Computed values

## the aqueous cleavage of the Si-Br bond of Si(SiH3)3-Br (a cluster model of silicon after a halogen's etch) by water (helped by H3PO4), 3 further explicit waters, etchant at 1 mol/L, an alternative to the lowest path found, direct path with no adduct
PBE0-D3(BJ)/SMD//B3LYP-D4 results
remark: this method missed its lab check
Δ‡G at 25 °C (greatest increase from the reactants or any preceding local minimum): 55.1 kJ/mol

## aqueous-phase Si–H scission by HF2⁻ in the SiH(SiH3)2-H cluster model of Si, 1 M etchant, 4 more waters treated explicitly, associative channel
r²SCAN-D4/SMD//B3LYP-D4 results
remark: this method missed its lab check
Δ‡G at 25 °C (greatest increase from the reactants or any preceding local minimum): 72.0 kJ/mol
log10 of the pseudo-first-order Eyring rate constant per bond in s⁻¹ at 25 °C and 1 mol/L etchant: 0.2

## aqueous cleavage of the Si-N bond of Si(OSi(OH)3)(OH)2-NHSiH3 (a cluster model of nitride with silica on it) by water (helped by H3PO4), 1 M etchant, 3 more waters treated explicitly, associative channel
PBE0-D3(BJ)/SMD//B3LYP-D4 results
remark: this method missed its lab check; ωB97M-V's Si-N barriers are far below those from measured etch rates
Δ‡G at 25 °C (greatest increase from the reactants or any preceding local minimum): 35.5 kJ/mol
log10 of the pseudo-first-order Eyring rate constant per bond in s⁻¹ at 25 °C and 1 mol/L etchant: 6.6

## H3PO4-mediated Ge–O cleavage of Ge(OH)2F-OSiH3 in water (cluster model for the oxide of SiGe), with 3 extra explicit water molecules and 1 M etchant, via an associative route other than the lowest route identified
ωB97M-V/SMD//B3LYP-D4 results
remark: this method missed its lab check
Δ‡G at 25 °C (greatest increase from the reactants or any preceding local minimum): 50.5 kJ/mol